Computed values

* Hg2Br3F (C2/m): r2SCAN meta-GGA r2SCAN E_g w/o SOC 2.52 eV
* Cs6Au2Br3Cl (C2/m): r2SCAN meta-GGA r2SCAN E_g w/o SOC 3.55 eV
* CsLa2CuSeS3 (Cmcm): r2SCAN meta-GGA r2SCAN E_g w/o SOC 1.21 eV
* Na2Pt(OH)6 (P-3): r2SCAN meta-GGA r2SCAN E_g w/o SOC 3.05 eV